Simulation summary

We ran r²SCAN with HSE06 band edges on the RhIn–ZnO(0001) interface (remark: this method failed its lab check) and found that its barrier height Φ<sub>Bn</sub> is -0.12 eV and its barrier height Φ<sub>Bp</sub> is 2.62 eV.
We ran r²SCAN on the Ga<sub>3</sub>Co–a-HfO<sub>2</sub> interface (remark: a learned potential made the glass) and found that its Φ<sub>m</sub> of the separated electrode is 4.228 eV and its work per unit area to separate the interface without relaxation is 0.777 J/m².
We ran r²SCAN+rVV10 with HSE06 band edges on a bilayer with PtSe<sub>2</sub> on top of GaTe (remark: this method failed a lab check: barrier for holes) and found that its valence band offset of GaTe with respect to PtSe<sub>2</sub> is 0.144 eV.
When a Ti(10-11) [P6<sub>3</sub>/mmc]/AlGaN<sub>2</sub>(010) [Pmc2<sub>1</sub>] [wurtzite (10-10)] stack is calculated with r²SCAN+rVV10 with HSE06 band edges (remark: this method failed a lab check: a barrier's change between two metals on one substrate), the barrier height Φ<sub>Bn</sub> is 2.00 eV and the barrier height Φ<sub>Bp</sub> is 2.39 eV.